According to HSE, the ordered Sc0.5In0.5N(110) surface in P4/mmm, #123 (11.5 Å thin film) (remark: doubtful: the step to a band edge, which was taken from another method's bands, may not hold here) has a valence band maximum below the vacuum level of 4.23 eV.

At the HSE level, Ni3Cs2Se4 in Fmmm, #69 shows a calculated largest Eg near the Fermi energy of 2.189 eV and a calculated energy of the lowest unoccupied state relative to the highest occupied state of 2.189 eV.

At the GGA-PBEsol level, the (110) surface of MoB4 in Immm (10.1 Å film) shows a work function φ of 5.13 eV.

At the GGA-PBE level, Fe4Sb3AsS4 in P1, #1 (remark: doubtful: it includes the strain energy of another functional's geometry) shows a formation energy per atom of -0.36 eV atom⁻¹.

According to HSE06+D3(BJ), Al4Te2SeS in P3m1, #156 has a calculated largest Eg near the Fermi energy of 1.539 eV and a calculated energy of the lowest unoccupied state relative to the highest occupied state of 1.539 eV.

According to GGA-PBEsol, a neutral Nb-on-Ta antisite defect (NbTa) (next to 4 Nb and 4 Ta) in ordered Ta0.75Nb0.25 in Fm-3m, #225 (32-atom supercell) has a mean radial shift ⟨Δr⟩ of the defect's first neighbours (negative if inward) of -0.011 angstrom and a maximum host-atom displacement of 0.019 angstrom.

At the PET-MAD-S 1.6 (machine-learned potential) level, Ge substituting for P in In4PAs2Sb in P3m1 (1 in 4) shows a substitution energy of 1.01 eV.

According to GGA-PBE, the (100) surface of Si2CGe in Pmn21 (10.0 Å film) has an average distance from each atom to its closest neighbor of 2.006 angstrom, a geometric slab thickness excluding atomic radii of 9.869 angstrom and a shortest interatomic distance d_min of 1.790 angstrom.

According to GGA-PBEsol, O-site P (PO) (next to 1 W) in ordered W0.5Mo0.5O3 in P4cc, #103 (on 1 of 24 sublattice sites) has a substitution energy of 5.66 eV.

According to LDA, a 2D form of YCl in R-3m, #166 (1-layer) has a work function φ of 5.03 eV.

According to r²SCAN+rVV10, WTaC2 in P-6m2, #187 has a DOS within ~0.4 eV of EF of 0.482 states/eV per atom.

At the LDA level, the ordered AlP0.5Sb0.5(11-20) surface in R3m, #160 (10.3 Å thin film) (remark: doubtful: it includes the strain energy of another functional's geometry) shows a surface energy γ of 0.72 J/m2.